| Crystal | Functional | Remark | Result |
|---|---|---|---|
| RuTi on amorphous HfO2 | r2SCAN | a learned potential made the glass | work function of the metal surface exposed by separating the interface 3.74 eV; unrelaxed work of adhesion 3.14 J/m² |
| SnSe₂(0001) on top of GaAs(111)B | r²SCAN+rVV10 | - | separation work 0.569 J/m²; shortest distance across the interface 2.43 Å; interface dipole Δ 0.790 eV |
| Ta₆S(001) on top of Cu₃Ge(100) | r²SCAN+rVV10 | - | separation work 4.38 J/m²; shortest distance across the interface 2.59 Å; work function of Ta₆S minus that of Cu₃Ge -1.18 eV |
| Pd(001) bonded to Ta₂O₅(111) (B-type pentoxide type) | r²SCAN+rVV10 | - | interfacial distance 1.69 Å |
| Pt(111) on top of Bi₂GeTe₄(0001) | r²SCAN+rVV10 | - | shortest distance across the interface 2.53 Å; interface dipole Δ 1.16 eV |
| Ti₃Ta in contact with amorphous HfSiO₄ | r2SCAN | a learned potential made the glass; this method failed a lab check: effective work function on HfO₂ | EWF 4.16 eV |
| SmRh(100) on top of Gd₃BiO₃(20-1) | r²SCAN+rVV10 | this method failed a lab check: work of separation | separation work 2.85 J/m² |
| ZnO–Zn₀.₇₅Mg₀.₂₅O heterointerface, pseudomorphic on ZnO(0001) | HSE06 + SOC | this method failed a lab check: barrier for holes | valence band offset E_v(ZnO) − E_v(Zn0.75Mg0.25O) 0.230 eV |